{"compound": "Ag2ZnSnTe4", "space_group": "I-4, #82", "system": "temperature: 300", "method": "GGA-PBEsol", "remark": "without scattering by electrons", "lattice thermal conductivity in its best direction at 300 K by the Boltzmann equation in PBEsol [W/(m K)]": 2.27, "mean lattice thermal conductivity with one isotope of each element at 300 K by the Boltzmann equation in PBEsol [W/(m K)]": 2.27, "lattice thermal conductivity along a at 300 K by the Boltzmann equation in PBEsol [W/(m K)]": 2.27, "lattice thermal conductivity along b at 300 K by the Boltzmann equation in PBEsol [W/(m K)]": 2.27, "lattice thermal conductivity along c at 300 K by the Boltzmann equation in PBEsol [W/(m K)]": 2.22}
{"compound": "InSiSe3", "space_group": "R-3", "method": "r²SCAN+rVV10", "remark": "without LO-TO splitting", "highest zone-center phonon [cm⁻¹]": 539}